DFT results

intermetallic FeCoPt2 (Cm), (0 1 0) surface plane, 5.4 Å thick
functional: EAM (force field)
specific surface energy: 2.7 J/m^2

praseodymium orthoarsenate (I4_1/a), (0 0 1) surface plane, 5.7 Å thick
functional: PBEsol
magnetic moment: 0.3 μB/atom

calcium nickel silicide CaNiSi3 (I4mm), neutral silicon vacancy (5-fold site), periodic cell with 25 atoms
functional: MS-B86bl
N(E) within ~0.4 eV of EF: 0.274 states/eV per atom

calcium tin bromide CaSnBr4 (C2/m), neutral calcium self-interstitial, pure-element reservoirs, 36-atom supercell
functional: HSE06
remark: doubtful: it includes the strain energy of another functional's geometry
ΔEf: -1.6 eV

Ti5In4Al (P4/mmm), (110) surface, 8.3 Å film
functional: HSE06
N(E) within ~0.2 eV of EF: 0.742 states/eV per atom

lutetium tungsten nitride LuWN3 (R3c)
functional: HSE06
a: 5.471 angstrom
c-axis lattice parameter: 13.96 angstrom
mass per unit volume: 11.03 g/cm^3
⟨dNN⟩: 1.953 angstrom
average distance from W to its 3 nearest neighbors: 1.865 angstrom

intermetallic LaYCu2 (Fm-3m), nickel-on-copper substitution, 1 in every 16 substituted
functional: r2SCAN
N(E) within ~0.4 eV of EF: 0.751 states/eV per atom

WSTe (Imm2), atomically thin sheet, 2-layer slab
functional: r²SCAN+D3(BJ)
electron effective mass m*: 0.44 mₑ

In2Al2AsSb3 (Cm), P substituting for As (next to 3 Al and 1 In), 1 in 6
functional: PET-OMat-S (machine-learned potential)
substitution energy: 0.1 eV

intermetallic Ta3NbRu5Co (Cm)
functional: HSE06
N(E) within ~0.4 eV of EF: 0.289 states/eV per atom

TiRhAs (P31m), neutral Rh vacancy, 27-atom cell
functional: r2SCAN
N(E) within ~0.4 eV of EF: 0.720 states/eV per atom

barium gold germanide BaAuGe (P-6m2)
functional: r²SCAN+SOC
remark: doubtful: it includes the strain energy of another functional's geometry
ΔEf: -0.7 eV/atom

RhNiCu2 (C2/m), (010) surface, 3.8 Å film
functional: HSE06
N(E) within ~0.2 eV of EF: 0.237 states/eV per atom
spin polarisation near the Fermi level: 6.00 %
largest atomic spin magnetic moment: 1.339 Bohr magnetons

ordered Ta0.5Nb0.5WS4 (P-6m2), neutral tantalum vacancy, pure-element reservoirs, 48-atom supercell
functional: r²SCAN+D3(BJ)
ΔEf: 5.8 eV

intermetallic Ca3CuGa3Sn2 (P-62m)
functional: PBEsol
volume: 22 Å3/atom

ordered SnS0.5SeTe0.5 (Imm2), (1 1 0) surface plane, 5.4 Å thick
functional: N12
N(E) within ~0.2 eV of EF: 0.195 states/eV per atom